Simulation summary

r2SCAN meta-GGA predicts that Sc3Se4 (space group R-3m, no. 166) has a shear modulus of 20 GPa and a Young's modulus of 50 GPa.

r2SCAN meta-GGA gives Y2SbTe (space group P4/mmm, no. 123) a shear modulus of 39 GPa and a Young's modulus of 97 GPa.

r²SCAN+rVV10 predicts that In6PtGe2O9 (space group Fm-3m, no. 225) has a shear modulus of 57 GPa and a Young's modulus of 152 GPa.

r²SCAN+D4 gives Si2S (space group Cmcm, no. 63) a shear modulus of 28 GPa and a Young's modulus of 67 GPa.

r2SCAN meta-GGA gives ordered Cd0.2Zn0.8Te (space group I-4, no. 82) a shear modulus of 22 GPa and a Young's modulus of 58 GPa.

r²SCAN+rVV10 gives Bi2Zr3Sb (space group Cmcm, no. 63) a shear modulus of 59 GPa and a Young's modulus of 148 GPa.

r²SCAN+rVV10 gives ordered ZnTe0.25Se0.75 (space group Pmn21, no. 31) a shear modulus of 28 GPa and a Young's modulus of 73 GPa.

r2SCAN meta-GGA gives epsilon-Al8Fe5 a shear modulus of 55 GPa and a Young's modulus of 144 GPa.

r2SCAN meta-GGA predicts that InRbTe2 (space group I4/mcm, no. 140) has a shear modulus of 11 GPa and a Young's modulus of 27 GPa.

r²SCAN+rVV10 predicts that SnPbS2 (space group P21/m, no. 11) has a shear modulus of 20 GPa and a Young's modulus of 50 GPa.

r2SCAN meta-GGA gives In2Zn2O5 (space group R3m, no. 160) a shear modulus of 48 GPa and a Young's modulus of 130 GPa.

r2SCAN meta-GGA predicts that CdIn4Sb4S (space group R3m) has a shear modulus of 21 GPa and a Young's modulus of 55 GPa.